Computed values

Formula; Space group; System; experiment; Theory; Remark; Specific surface energy [J/m²]
D022 NbPd3(1 0 0) surface; -; 3.9 Å slab; -; r2SCAN meta-GGA; doubtful: it includes the strain energy of another functional's geometry; 2.13
Te; Pm-3m; (001) surface, 16.0 Å film; -; DFT-LDA; doubtful: it includes the strain energy of another functional's geometry; 0.31
ordered K0.5Na0.5I(11-20) surface; R-3m, #166; 7.1 Å slab; -; PET-OMat-S (machine-learned potential); -; 0.16
MnFeGe4(1 0 0) surface; I422, #97; 11.7 Å slab; -; DFT (PBEsol); -; 1.71
ilmenite NaSbO3; R-3; (11-20) surface, 5.3 Å film; -; DFT (PBEsol); -; 0.93
PtIrSi2(1 0 0) surface; Pmn21, #31; 3.5 Å slab; -; revPBE; doubtful: it includes the strain energy of another functional's geometry; 1.48
NiPt(11-20) surface; R-3m, #166; 9.5 Å slab; -; DFT (PBE); -; 1.98
NiZrP2(1 0 0) surface; P4/nmm, #129; 7.2 Å slab; -; DFT-LDA; doubtful: it includes the strain energy of another functional's geometry; 1.93
strontium gallium tantalate (Sr2GaTaO6); I4/m, #87; (1 0 0) face, 8.3 Å slab; -; MACE-MPA-0+D3(BJ) (machine-learned potential); -; 1.48
ordered Ge0.5Si2.5C(11-20) surface; R3m, #160; 6.5 Å slab; -; PET-OMat-S (machine-learned potential); -; 0.81
indium monoantimonide (InSb); Pmmn, #59; (0 1 0) face, 11.7 Å slab; -; DFT-LDA; -; 0.45
rock-salt strontium monosulfide(0 0 1) surface; -; 14.8 Å slab; -; r2SCAN meta-GGA; doubtful: it includes the strain energy of another functional's geometry; 0.43
TiSnAs2Te2(1 0 0) surface; Imm2, #44; 7.3 Å slab; -; DFT (PBE); -; 0.18
tetragonal γ-lithium metaaluminate(0 0 1) surface; -; 6.3 Å slab; -; SevenNet-l3i5 (machine-learned potential); -; 1.56
Pb4SnSe5(1 0 0) surface; I4/mmm, #139; 8.6 Å slab; -; PET-OMat-S (machine-learned potential); -; 0.22
SrCaSi(0 0 1) surface; Pnma, #62; 9.1 Å slab; -; r2SCAN+D4+SOC; doubtful: it includes the strain energy of another functional's geometry; 0.71
Fe2P-type Pt2Ge; P-62m; (10-10) surface, 5.9 Å film; -; DFT (PBE); doubtful: it includes the strain energy of another functional's geometry; 1.34
TaNiSi2; Pmn21; (100) surface, 4.1 Å film; -; rev-vdW-DF2; doubtful: it includes the strain energy of another functional's geometry; 1.51
rock-salt CaS; Fm-3m; (001) surface, 14.1 Å film; -; PW91; -; 0.43
GaAlPAs(11-20) surface; P3m1, #156; 7.9 Å slab; -; DFT (PBEsol); -; 0.73
GaAlO3(0001) surface; R-3, #148; 17.9 Å slab; -; WC; doubtful: it includes the strain energy of another functional's geometry; 1.54
LaAu2Si2; I4/mmm; (100) surface, 4.4 Å film; -; DFT (PBE); -; 1.04
TiCrN2(1 1 0) surface; P4/mmm, #123; 8.3 Å slab; -; SevenNet-0 (machine-learned potential); -; 0.81
B1 niobium(IV) carbide(0 0 1) surface; -; 17.8 Å slab; NbC (Fm-3m): mean surface energy = 2.35 J/m²; MEAM (force field); -; 2.46